Simulation summary

A titanium substitutional on aluminum in wurtzite aluminum nitride (charge -1, spin 1, about C3v symmetry, nucleus: Ti with 4 N at 2.07 to 2.22 Å, part of the defect and with the most spin) was studied in HSE (remark: transition-metal guests' couplings missed their lab check; the orbital term is left out, and may be large), where its A_dip(⁴⁷Ti) (A∥ = A_iso + 2A_dip) equals -4.38 MHz.

The barium-titanium pair (Ba_Hf–Ti_Hf) in baddeleyite-type hafnia (charge -3, spin 1/2, about C1 symmetry, nucleus: Ti with 6 O at 1.83 to 2.24 Å, part of the defect and with the most spin) was studied in DD-PBE0 on HSE06 geometries (remark: transition-metal guests' couplings missed their lab check; the orbital term is left out, and may be large), where its A_dip(⁴⁷Ti) (A∥ = A_iso + 2A_dip) equals 17.5 MHz.

The nitrogen-nitrogen pair (N_O–N_O) in anatase titanium dioxide (charge +1, spin 1/2, about Cs symmetry, nucleus: Ti with 4 O at 1.88 to 1.93 Å and 2 N at 1.93 to 2.09 Å, 2.09 Å from the atom with the most spin) was studied in DD-PBE0 on HSE06 geometries (remark: hardly checked against measurements for such a metal; this charge is never the stable one; the orbital term is left out, and may be large), where its A_dip(⁴⁷Ti) (A∥ = A_iso + 2A_dip) equals 0.92 MHz.

The hafnium-titanium pair (Hf_Zr–Ti_Zr) in monoclinic zirconium dioxide [P21/c, no. 14] (charge -1, spin 1/2, about C1 symmetry, nucleus: Ti with 7 O at 2.03 to 2.34 Å, part of the defect and with the most spin) was studied in DD-PBE0 on HSE06 geometries (remark: transition-metal guests' couplings missed their lab check; the orbital term is left out, and may be large), where its A_dip(⁴⁷Ti) (A∥ = A_iso + 2A_dip) equals 16.3 MHz.

Within HSE, the carbon-titanium pair (C_O–Ti_Ga) in β-gallium(III) oxide (charge 0, spin 1/2, on the Ga site with 6 O at a mean 2.00 Å and the O site with 3 Ga at a mean 1.87 Å, about Cs symmetry, nucleus: Ti with 1 C at 1.91 Å and 5 O at 1.92 to 2.15 Å, part of the defect, 1.91 Å from the atom with the most spin) (remark: transition-metal guests' couplings missed their lab check; this charge is never the stable one; the orbital term is left out, and may be large) is found to have an A_dip(⁴⁷Ti) (A∥ = A_iso + 2A_dip) of 2.69 MHz.

Within r²SCAN on HSE06 geometries, the magnesium-titanium pair (Mg_In–Ti_In) in bixbyite indium(III) oxide [Ia-3, no. 206] (charge +1, spin 1/2, on the In site with 6 O at a mean 2.18 Å and the In site with 6 O at a mean 2.19 Å, about C1 symmetry, nucleus: Ti with 6 O at 1.93 to 2.06 Å, part of the defect, 1.93 Å from the atom with the most spin) (remark: transition-metal guests' couplings missed their lab check; a lower, rearranged state exists; the orbital term is left out, and may be large; in a test radical the isotropic part was over 25% off the all-electron value) is found to have an A_dip(⁴⁷Ti) (A∥ = A_iso + 2A_dip) of -0.12 MHz.

Within HSE, the sulfur-titanium pair (S_C–Ti_Si) in 4H-silicon carbide [P63mc, no. 186] (4H polytype, charge +1, spin 1/2, on the quasi-cubic site of C and the quasi-cubic site of Si, about Cs symmetry, nucleus: Ti with 4 C at 1.97 to 2.40 Å, 1 S at 2.39 Å and 1 Si at 2.64 Å, part of the defect and with the most spin) (remark: transition-metal guests' couplings missed their lab check; not fully relaxed; the orbital term is left out, and may be large) is found to have an A_dip(⁴⁷Ti) (A∥ = A_iso + 2A_dip) of 12.0 MHz.

Within PBEsol on HSE06 geometries, the carbon-titanium pair (C_Si–Ti_Si) in β-silicon nitride (charge -3, spin 1/2, about C1 symmetry, nucleus: Ti with 4 N at 1.91 to 2.07 Å, part of the defect and with the most spin) (remark: transition-metal guests' couplings missed their lab check; the orbital term is left out, and may be large) is found to have an A_dip(⁴⁷Ti) (A∥ = A_iso + 2A_dip) of 12.9 MHz.

The scandium-titanium pair (Sc_Mg–Ti_Mg) in rock-salt magnesium oxide (charge +1, spin 1, about C2v symmetry, nucleus: Ti with 6 O at 2.13 to 2.16 Å, part of the defect and with the most spin) was studied in DD-PBE0 on HSE06 geometries (remark: transition-metal guests' couplings missed their lab check; the orbital term is left out, and may be large), where its A_dip(⁴⁷Ti) (A∥ = A_iso + 2A_dip) equals -5.95 MHz.